DFT results

- CdAg (#166): DFT-PBE bulk resistivity × MFP, c direction 9.162 10⁻¹⁶ Ω m²
- Co2NiAl3 (P-3m1): DFT-PBE bulk resistivity × MFP, c direction 11.42 10⁻¹⁶ Ω m², enthalpy of mixing ΔH$_{mix}$ from the Pm-3m end members NiAl and CoAl 21.69 meV per atom
- delta-tungsten carbide: DFT-PBE bulk resistivity × MFP, c direction 29.61 10⁻¹⁶ Ω m²
- CoTc (P4/mmm): DFT-PBE bulk resistivity × MFP, c direction 5.782 10⁻¹⁶ Ω m²
- hcp Li (P63/mmc): DFT-PBEsol bulk resistivity × MFP, c direction 9.530 10⁻¹⁶ Ω m²
- KAg (#123): DFT-PBE bulk resistivity × MFP, c direction 58.55 10⁻¹⁶ Ω m²
- LiCa (P4/mmm): DFT-r2SCAN bulk resistivity × MFP, c direction 10.95 10⁻¹⁶ Ω m²
- Au (R-3m): DFT-PBE bulk resistivity × MFP, c direction 8.436 10⁻¹⁶ Ω m²
- α-titanium: DFT-PBE bulk resistivity × MFP, c direction 10.18 10⁻¹⁶ Ω m²
- Co$_{2}$RuAl$_{3}$ (#164): DFT-PBEsol bulk resistivity × MFP, c direction 14.99 10⁻¹⁶ Ω m², enthalpy of mixing ΔH$_{mix}$ from the Pm-3m end members RuAl and CoAl -13.15 meV per atom
- BaHg (#166): DFT-PBEsol bulk resistivity × MFP, c direction 14.02 10⁻¹⁶ Ω m²
- beryllium (#194): DFT-PBE bulk resistivity × MFP, c direction 25.60 10⁻¹⁶ Ω m²
- AlB2-type yttrium diboride: DFT-PBE bulk resistivity × MFP, c direction 14.45 10⁻¹⁶ Ω m²
- yttrium arsenide (#139): DFT-PBE bulk resistivity × MFP, c direction 66.32 10⁻¹⁶ Ω m²
- SnSi$_{3}$ (#115): DFT-PBEsol bulk resistivity × MFP, c direction 6.981 10⁻¹⁶ Ω m²
- RhPt (#123): DFT-PBEsol bulk resistivity × MFP, c direction 3.081 10⁻¹⁶ Ω m²
- L10 AgPd: DFT-PBE bulk resistivity × MFP, c direction 11.77 10⁻¹⁶ Ω m²
- NaLi$_{5}$ (#164): DFT-PBEsol bulk resistivity × MFP, c direction 12.96 10⁻¹⁶ Ω m², alloy formation energy referenced to the Im-3m phases of lithium and sodium 30.48 meV per atom